## amorphous InGaZnO4, Ga atom (with a share of the trapped electrons; neighbours O at 1.89, 1.90 and 1.91 Å; nearest metal Zn at 2.56 Å; 1.7 Å from the defect) at an O vacancy (charge 0; the missing O was bonded to 1 In, 1 Ga and 1 Zn; nearest metals Ga at 1.7 Å, Zn at 1.8 Å, In at 2.4 Å, Zn at 3.2 Å and In at 3.4 Å)
r²SCAN results
remark: not checked against measurements; a learned potential made the glass; with the core hole its sign may differ
Ga 1s XPS binding energy shift (initial-state approximation) referenced to the mean of all Ga sites in the defect-free film: -0.24 eV
ΔEB(Ga 1s, initial state) with respect to the same site in the defect-free cell: 0.21 eV